Computed values

bare NiAl(110), W atom (bonded to 6 Cl, and to 2 Ni and 2 Al of the surface) of intact adsorbed WCl6, coverage 1.08 per nm² / RPBE ΔSCF on r2SCAN+rVV10 geometries (remark: its lab check passed, but had no case like this; partly dissociated, with a bond stretched by over 18%; may be in another magnetic state; its calibration, in a metal, may not carry over; at best metastable, as a reacted form is lower; less sure for a transition metal in a compound) / binding energy of the W 4f7/2 photoemission line (zero at the Fermi level, calibrated using one measured line): 32.57 eV
bare W(110), surface W atom (bonded to 10 W, and to Ru of the adsorbate; 0.1 Å above the adsorbate-free surface's top heavy atom) beside the adsorbed product of the step Ru(dmbd)(CO)3 → Ru(dmbd)(CO)2* + CO* (dmbd = 2,3-dimethylbutadiene), coverage 0.88 per nm² / PBEsol ΔSCF on r2SCAN+rVV10 geometries (remark: its lab check passed, but had no case like this; the product may have lower forms) / binding energy of the W 4f7/2 photoemission line (zero at the Fermi level, calibrated using one measured line): 31.43 eV / W 4f7/2 binding energy shift relative to the substrate peak: 0.04 eV
bare CoSi2(111) slab whose topmost trilayer is Si–Co–Si, W atom (bonded to 5 Cl, and to Co and 2 Si of the surface) of intact adsorbed WCl5, adsorbate coverage of 0.91 per nm² / RPBE ΔSCF on r2SCAN+rVV10 geometries (remark: its lab check passed, but had no case like this; may be in another magnetic state; its calibration, in a metal, may not carry over; at best metastable, as a reacted form is lower; less sure for a transition metal in a compound) / binding energy of the W 4f7/2 photoemission line (zero at the Fermi level, calibrated using one measured line): 32.11 eV